compound, space group, expt., theory, remark, result
D03 Mn3Si, -, "ordered moment = 1.72 μB (DO3, for Mn, B site)", PBEsol, doubtful, density of states within about 0.2 eV of the Fermi level 0.934 states/eV per atom; mean Fermi velocity 1.820 10⁵ m/s; spin polarisation near the Fermi level 74.25 %; largest spin moment on one atom 2.192 μB
TaGe (tantalum germanide), "P63/mmc, No. 194", -, r2SCAN, -, density of states within about 0.2 eV of the Fermi level 0.814 states/eV per atom
AlB2 (aluminum boride), "P6/mmm, No. 191", -, PBE, -, density of states within about 0.2 eV of the Fermi level 0.126 states/eV per atom
TaSbS5, "I4mm, No. 107", -, r2SCAN, -, density of states within about 0.2 eV of the Fermi level 0.438 states/eV per atom